Computed values

According to DFT (r2SCAN), RbCr₃O₈(0001) surface in P-3, trigonal has an E_surf of 0.26 J m⁻². According to DFT (r2SCAN), BaB₆O(113) surface in P4/mmm, tetragonal has an E_surf of 1.82 J m⁻². At the DFT (r2SCAN) level, Cu₅In₃(101) surface in Pmm2, orthorhombic shows an E_surf of 0.87 J m⁻². According to r²SCAN+rVV10, B₃₄O₉S₂₈(0001) surface in R3, rhombohedral has an E_surf of 0.14 J m⁻². At the DFT (r2SCAN) level, the (101) surface of NbPO5 in C2221 shows an E_surf of 0.16 J m⁻². According to r²SCAN+rVV10, AgGaTeS(11-1) surface in Cc, monoclinic has an E_surf of 0.48 J m⁻². At the DFT (r2SCAN) level, the (210) surface of Mo3Al2C in P4132 shows an E_surf of 2.42 J m⁻². According to r²SCAN+rVV10, K₈Ti₉Te₁₈(11-1) surface in Cm, monoclinic has an E_surf of 0.40 J m⁻². According to DFT (r2SCAN), SrAuP(11-23) surface in P6₃/mmc, hexagonal has an E_surf of 0.81 J m⁻². According to DFT (r2SCAN), the (20-1) surface of Ag2MnCO2F6 in C2/m has an E_surf of 0.23 J m⁻². According to DFT (r2SCAN), the (103) surface of SrMn2GaGe in I4mm has an E_surf of 1.02 J m⁻². At the DFT (r2SCAN) level, the (113) surface of Ti2MoCo4Al in P4/mmm shows an E_surf of 2.65 J m⁻². When H2O (ice, P63/mmc) is measured, the mean surface energy is 0.11 J/m² (solid just below melting point, approximate). According to DFT (r2SCAN), the (100) surface of ice VIII (H₂O) in I4₁/amd, tetragonal has an E_surf of 0.26 J m⁻². According to DFT (r2SCAN), TlZr₂O₂(102) surface in I4/mmm, tetragonal (remark: perhaps lowered by a distortion) has an E_surf of 1.17 J m⁻². At the r²SCAN+rVV10 level, K₃SbTe₃Se(10-11) surface in R3m, rhombohedral shows an E_surf of 0.33 J m⁻². According to r²SCAN+rVV10, the (110) surface of BaAu2Ge in I-42d (remark: perhaps lowered by a distortion) has an E_surf of 0.42 J m⁻². At the DFT (r2SCAN) level, MgBe₃SiP₄(10-10) surface in P6₃mc, hexagonal shows an E_surf of 0.68 J m⁻². According to r²SCAN+rVV10, Mn₃VTe₄(21-31) surface in P6₃/mmc, hexagonal (remark: perhaps lowered by a distortion) has an E_surf of 0.74 J m⁻². According to DFT (r2SCAN), ZrTiVMn₃(110) surface in P4mm, tetragonal has an E_surf of 1.73 J m⁻². According to DFT (r2SCAN), Ru₃B(10-14) surface in R-3c, rhombohedral has an E_surf of 2.13 J m⁻². According to DFT (r2SCAN), V₄Fe₈Ga₃Si(110) surface in Pm-3m, cubic has an E_surf of 2.27 J m⁻². According to DFT (r2SCAN), Zr₅Pt₃C(10-11) surface in P6₃/mcm, hexagonal (remark: perhaps lowered by a distortion) has an E_surf of 1.96 J m⁻². At the DFT (r2SCAN) level, the (11-20) surface of NbMn2 in P63/mmc shows an E_surf of 2.18 J m⁻². According to DFT (r2SCAN), the (10-11) surface of HfMn3Co3Ru in R-3m has an E_surf of 2.27 J m⁻².